{"compound": "(11-20)-oriented LiAuSn surface", "space_group": "#194", "system": "4.7 Å thick layer", "method": "GGA-PBE", "mean NN distance [Å]": 2.769, "slab thickness between the outermost nuclei [Å]": 2.809, "closest atom–atom distance [Å]": 2.729}